A surface Ti atom (bonded to 5 O, and to N of the adsorbate; 0.6 Å below the adsorbate-free surface's top heavy atom; one of 3 alike) beside the adsorbed product of the step Ta(NMe2)5 → Ta(NMe2)4* + NMe2* on clean (101)-oriented anatase-type TiO<sub>2</sub> surface (surface coverage 0.86 nm⁻²) was studied in PBEsol ΔSCF on r2SCAN+rVV10 geometries (remark: its lab check passed, but had no case like this; the product may have lower forms; less sure, as electrons probably drifted into a level that the hole pulls down; less sure for a transition metal in a compound), where its Ti 2p3/2 binding energy shift relative to the substrate peak equals -0.31 eV. the reaction NiCp(NO)* → Ni(cyclo[CCHCHCHCH])(NO)* + H* on Ni-terminated δ-Ni2Si(100) (axes b < a < c) precovered with 13.4 Si per nm² (surface cell area 1.05 nm²) was studied in harmonic transition-state theory on r2SCAN+rVV10//rev-vdW-DF2 (remark: the same calculation in rev-vdW-DF2 missed its lab check on clean surfaces' barriers; the surface itself rearranges; may be too fast, as any rise to the separated fragments isn't counted), where its log10 of the reaction probability per incident gas molecule at 300 °C equals 0.0.